MgZrO3 [R-3], (10-11) surface, 8.8 Å film / HISS (remark: doubtful: it includes the strain energy of another functional's geometry) / surface energy per unit area: 1.57 J/m2
Cu2CdSiSe3Te [Cm], (010) surface, 8.2 Å film / DFT (PBEsol) / surface energy per unit area: 0.48 J/m2